At the DFT-HSE06 level, As3Cd2Li3Mg (No. 119) shows a calculated E_gap of 1.3 eV.

According to r2SCAN+rVV10, Al2Pt2Sr (No. 129) has a mean atomic volume of 20 Å³/atom.

According to DFT-r2SCAN, KMo2O6 (No. 225) has a calculated E_gap of 0.0 eV.

At the PBEsol, with the gap widened to HSE06's level, MgO4Rb2Sn (No. 10) (carriers: electrons) shows an optical dielectric constant ε_∞ with the gap opened to match HSE06 of 3.3 and a static permittivity ε_s (HSE06-corrected band gap) of 11.5.